First-principles data

C₆H₁₆Cl₂GeN₈ (C2/c, No. 15)
functional: r2SCAN+rVV10
magnitude of e²qQ/h at the Cl site: 38.0 MHz
highest-frequency Cl NQR line: 19.0 MHz

Ag₂AuSbTe₄ (P2/m, No. 10)
functional: r2SCAN+rVV10
E_form: -0.06 eV per atom

lanthanum tin arsenide (La₃SnAs) (Pnma, No. 62), 119Sn Mössbauer parameters
functional: r2SCAN+rVV10
isomeric shift of Sn referred to CaSnO₃ or SnO₂: 1.86 mm/s
tin quadrupole splitting Δ: 0.42 mm/s
electric field gradient Vzz at Sn: 4.38 ×10²¹ V/m²
ηQ(Sn): 0.99

sodium calcium plutonium chloride (NaCaPuCl₆) (P3̄1c, No. 163)
functional: r2SCAN+U
dNN(Ca–Cl): 2.74 Å
dNN(Pu–Cl): 2.74 Å
dNN(Na–Cl): 2.88 Å